Calculated properties

RuCu5Al [R3m] / DFT (r2SCAN) / volume 12 Å³/atom
PtHf2Se6 [R-3] / DFT-LDA / hole mass (harmonic mean over directions) 0.336 m_e